Calculated properties

* Ir2 K3 O9 Zr1 [#194]: DFT (r2SCAN) average on-site IFC (K) 43 N/m, average on-site IFC (Zr) 221 N/m, average on-site IFC (Ir) 679 N/m, average on-site IFC (O) 188 N/m
* hexagonal Al$_{4}$SiC$_{4}$: DFT (r2SCAN) (remark: signs depend on the cell's orientation) lattice-mediated part of the Pockels coefficient r$_{33}$ 0.35 pm/V, lattice-mediated part of the Pockels coefficient r$_{13}$ 0.33 pm/V, lattice-mediated part of the Pockels coefficient r$_{51}$ 0.18 pm/V
* Ag1 Cs1 Te3 U1 [#63], calculated at 300 K: r²SCAN+rVV10 lattice thermal conductivity along the a axis 1.7 W m⁻¹ K⁻¹, LTC along the b-axis 0.55 W m⁻¹ K⁻¹, lattice thermal conductivity κ$_{l}$ in the c direction 1.6 W m⁻¹ K⁻¹
* Al8 Co1 O16 Zn3 [#115], calculated at 300 K: r²SCAN+U phonon frequency at which cumulative κ$_{lat}$ reaches 50% of the total 99 cm^-1, phonon frequency at which cumulative κ$_{lat}$ reaches 90% of the total 310 cm^-1
* chalcopyrite ZnGeSb$_{2}$, calculated at 300 K: r²SCAN+rVV10 lattice thermal conductivity κ$_{L}$ of an individual 100 nm crystallite along the a axis 6.6 W m⁻¹ K⁻¹, lattice thermal conductivity along the b axis within a single 100 nm grain 6.6 W m⁻¹ K⁻¹, intragrain lattice thermal conductivity along c for a grain size of 100 nm 5.8 W m⁻¹ K⁻¹
* gadolinite-(Y) (Y$_{2}$Be$_{2}$FeSi$_{2}$O$_{10}$): r²SCAN+U and HSE06 frequency ω of the strongest infrared-active mode 987 cm^-1, absolute infrared intensity of the most intense band 1766 km/mol, summed IR intensity ΣI_IR 13365 km/mol, highest polar LO phonon frequency 1106 cm^-1
* H7 Na3 Ru1 [#136]: DFT (r2SCAN) root-mean-square displacement of Na along one axis at 298 K 0.155 Å, root-mean-square displacement of Ru along one axis at 298 K 0.097 Å, root-mean-square displacement of H along one axis at 298 K 0.192 Å
* Ca1 Cu1 Sc1 Se1 Te2 [#63]: DFT (r2SCAN) ε$_{s}$ 22.6
* Bi2 O5 S1 [#1]: DFT (r2SCAN) pressure coefficient of the highest-frequency mode -5.8 cm-1/GPa, Grüneisen parameter γ$_{i}$ of the highest-wavenumber mode -0.27, minimum of −∂ln ω$_{i}$/∂ln V over modes with ω$_{i}$ ≥ 50 cm-1 -1.07, elastic bulk modulus 47 GPa
* orthorhombic ditungsten carbide: DFT (r2SCAN) λ$_{e}$-ph 0.77, share of the total EPC constant due to the three lowest-frequency phonon branches 16 %, critical temperature for superconductivity 6.7 K, anisotropic T$_{c}$ 6.8 K, T$_{c}$^McMillan 7.3 K, Allen–Dynes T$_{c}$ 7.7 K [observed: W2C (L'3, P63/mmc): superconducting temperature 2.74 K]
* H1 Na1 O7 P2 Zn1 [#2]: DFT (r2SCAN) highest lattice vibrational frequency 2337 cm^-1, highest zone-center longitudinal optical phonon frequency 2337 cm^-1, ⟨ω$_{ph}$⟩ 559 cm^-1, θ$_{D}$ (from mean phonon frequency) 1073 K, largest phonon band gap 779 cm^-1, zero-point vibrational energy 104.0 meV per atom
* Al2 Ga1 O6 Sc1 [#15], calculated at 600 K: DFT (r2SCAN) median heat-carrier MFP 25 nm, median heat-carrier speed 4.4 km/s, τ$_{median}$ of heat-conducting phonons 4.9 ps
* Ge1 S2 Sn1 [#26], holes: r²SCAN with spin–orbit coupling (remark: The undoped crystal's own electrons and holes change the coefficient by 10 μV/K or more up to 10¹⁸ per cm³ at 900 K, and the second set's often at heavier doping and lower temperature too. Those values hang on the gap, and on giving electrons and holes the same relaxation time. r2SCAN usually makes a gap too narrow. HSE06 gives these bands a gap of 1.28 eV) maximum power factor divided by relaxation time at 300 K 9.2 ×10¹⁰ W/(m K² s), maximum power factor divided by relaxation time at 600 K 30 ×10¹⁰ W/(m K² s), maximum power factor divided by relaxation time at 900 K 50 ×10¹⁰ W/(m K² s)
* Cu1 Ge1 P3 Si1 [#8]: DFT (r2SCAN) orientation-averaged linear CTE (100 K) 1.8 ppm/K, orientation-averaged linear CTE (200 K) 4.8 ppm/K, orientation-averaged linear CTE (300 K) 6.2 ppm/K, orientation-averaged linear CTE (400 K) 6.8 ppm/K, orientation-averaged linear CTE (500 K) 7.1 ppm/K, orientation-averaged linear CTE (700 K) 7.4 ppm/K
* molybdenum(VI) oxide [#7]: DFT (r2SCAN) frequency ω of the strongest infrared-active mode 684 cm^-1, absolute infrared intensity of the most intense band 2445 km/mol, summed IR intensity ΣI_IR 7795 km/mol, highest polar LO phonon frequency 1025 cm^-1
* Cd1 S1 Se1 Zn1 [#160]: DFT (r2SCAN) root-mean-square displacement of Cd along one axis at 0 K 0.047 Å, root-mean-square displacement of Zn along one axis at 0 K 0.050 Å, root-mean-square displacement of Se along one axis at 0 K 0.045 Å, root-mean-square displacement of S along one axis at 0 K 0.052 Å